DFT results

| crystal | space group | system | method | remark | result |
|---|---|---|---|---|---|
| SrZrO$_3$ (perovskite, 8 f.u. cell, 2 Ca in place of Sr) | - | single SQS, zero stress, space group P21/m, pseudocubic axes a ≤ b ≤ c | DFT (LDA) | the same calculation in r2SCAN+rVV10 missed its lab check | frequency of the soft mode polarized along a 108 cm-1; soft-mode frequency (E ∥ b) 107 cm-1; soft-mode frequency along the c axis 214 cm-1; a-axis soft-mode contribution normalized to the a-axis ionic dielectric constant 0.37; Δε$_{soft}$/ε$_{ion}$ along b 0.13; fractional soft-mode contribution to ε$_{ion}$ along c 0.31 |
| β-gallia | C2/m, No. 12 | vacancy on the gallium sublattice, on Ga bonded to 4 O at 1.84 Å on average, magnetization 1 μB per cell at charge 0 and 2 μB per cell at charge -1, not the lowest-energy form at charge 0 | HISS | one charge is never the lowest (negative U); may be a broken-symmetry spin state; the host also self-traps holes; from an extrapolated curve; such barriers missed their lab check, and real ones can be far lower | classical activation energy for hole capture at charge -1, from the CC diagram 0.03 eV |
| La-substituted wurtzite Al$_{0.83}$Sc$_{0.17}$N (16.7% cation-site substitution) | - | zero external stress, random alloy modelled by one Al$_{32}$Sc$_8$La$_8$N$_{48}$ SQS | DFT (LDA) | the same calculation in r2SCAN+rVV10 missed its lab check | in-plane optical dielectric constant (perpendicular to c) 6.08; ε$_∞$,∥ 6.15 |
| the gas-phase protolysis SiHCl3 + HI → SiHCl2I + HCl | - | - | transition-state theory with Eckart tunneling on ωB97M-V//ωB97X-D3(BJ) | this method missed its lab check on rates | log10 of the ratio of reaction rate to collision rate at 100 °C in the high-pressure limit -27.3; log10 of the ratio of reaction rate to collision rate at 200 °C in the high-pressure limit -22.2; log10 of the ratio of reaction rate to collision rate at 300 °C in the high-pressure limit -18.9; log10 of the ratio of reaction rate to collision rate at 400 °C in the high-pressure limit -16.6 |
| e + VOBr$_2$ → O + VBr$_2$+ + 2e (dissociative ionization, gas phase) | - | - | PBE0-D3(BJ)//ωB97X-D3(BJ) | not checked against measurements | E$_{th}$ (thermochemical, 0 K) 14.34 eV |
| α-cristobalite SiO2(101) with 4.9 single silanols per nm² | - | etch step (*O)3Si(CH3) + H2O(g) → (*O)3Si(OH) + CH4(g) (H2O replacing CH3), 1.63 nm² cell | r²SCAN+rVV10 | - | Si-O distance at the transition state (a bond that the reaction forms) 1.84 Å; C-H distance at the transition state (a bond that the reaction forms) 1.44 Å; oxygen–hydrogen separation in the transition state for the bond that breaks 1.15 Å; silicon–carbon separation in the transition state for the bond that breaks 2.16 Å; lower-bound value of the transition structure's imaginary frequency 1200 cm-1 |
| *CH$_3$CH(CH$_3$)NCHCH$_3$ → *CH$_3$CH(CH$_3$)NCCH$_3$ + *H on the Al/Ni-terminated NiAl(110) facet | - | - | RPBE//rev-vdW-DF2 | - | activation barrier relative to the adsorbed reactant 1.11 eV; transition-state energy referenced to the vapor-phase reactant 1.09 eV |
| the gas-phase addition MoO2(acac)2 + HCl → MoO(acac)2(OH)Cl | - | acac: acetylacetonate | PBE0-D3(BJ)//ωB97X-D3(BJ) | not checked against measurements; part of the path wasn't followed, so the barrier may be higher | ΔH‡(298 K) relative to separated reactants on the singlet surface 62.9 kJ/mol |